DFT results

When tetragonal barium iron molybdate [P4/mmm, #123] is calculated with DFT-PBEsol, the a-axis length is 3.964 Å, the c-axis length is 8.253 Å, the mass density is 6.689 g cm⁻³ and the mean NN distance is 2.110 Å. We ran DFT-r2SCAN on tetragonal lead iron tantalate [P4/mmm, #123] (under biaxial strain of +0.8% in the (001) plane) (remark: not the ground state; doubtful) and found that its elastic strain energy is 1.700 meV/atom and its average in-plane stress (tensile positive) is 2.732 GPa. When tetragonal tungsten trisulfide [P4/nmm, #129] is calculated with DFT-r2SCAN (remark: doubtful: it includes the strain energy of another functional's geometry), the formation energy is -0.11 eV/atom. We ran revPBE on trigonal SnMgLi2Y2 [P3m1, #156] (with the lattice vectors of Y2Ag2MgSn) and found that its density of states N(E) averaged over approximately E_F ± 0.2 eV is 0.894 states/eV per atom. When rhombohedral SbB5N6 [R32, #155] is calculated with PBE+D3(BJ), the cell volume per atom is 10.4 Å³/atom. We ran DFT-PBE on tetragonal ordered Ti0.5Zr0.5GeO4 [I-4m2, #119] and found that its cell volume per atom is 11.5 Å³/atom. When tetragonal ordered Sr0.5Ca0.5WSe3 [P4/mmm, #123] is calculated with AM05 (remark: doubtful), the density of states N(E) averaged over approximately E_F ± 0.2 eV is 0.405 states/eV per atom. When orthorhombic AlAuF4 [Cmmm, #65] is calculated with PBE+D3, the theoretical E_g^dir is 0.825 eV. We ran DFT-r2SCAN on a sheet of lead(II) oxide (+2% uniaxial strain along the shortest lattice vector, other dimensions fixed) and found that its lowest q = 0 optical phonon frequency ν_opt (minus sign if imaginary) is -65.63 1/cm. We ran DFT-PBE on BaAg2Pb [R-3m] (remark: doubtful: it includes the strain energy of another functional's geometry) and found that its formation energy is -0.23 eV/atom. We ran DFT-r2SCAN on rhombohedral SnMn3Cs2F12 [R-3m, #166] and found that its max. atomic spin moment m_s is 4.610 μB. We ran DFT-PBEsol on hexagonal zinc selenide [P6_3/mmc, #194] and found that its density of states N(E) averaged over approximately E_F ± 0.2 eV is 0.158 states/eV per atom and its mean Fermi speed is 3.563 10⁵ m/s. We ran DFT-PBEsol on InGa3Al2Sb6 [Cm] (-2.4% uniaxial strain along [010]) and found that its cell volume per atom is 29.4 Å³/atom. When trigonal ordered Mg0.25Cd0.5Zn0.25S [P3m1, #156] (uniaxial strain ε = +0.8% along [11-20]) is calculated with DFT-PBEsol, the average lateral strain is -0.279 %. When orthorhombic GeSi3C3Sn [Pmm2, #25] (uniaxial strain ε = -3% along [100]) is calculated with GFN1-xTB (tight binding), the cell volume per atom is 13.6 Å³/atom. When orthorhombic ordered Hf0.5Zr0.5SiO4 [Amm2, #38] (under 1.5 GPa) is calculated with PBE+D3(BJ), the a-axis length is 3.614 Å, the b is 6.035 Å, the c-axis length is 11.85 Å, the mass density is 5.834 g cm⁻³, the mean NN distance is 1.863 Å and the minimum first-shell coordination distance d_min of O is 1.719 Å.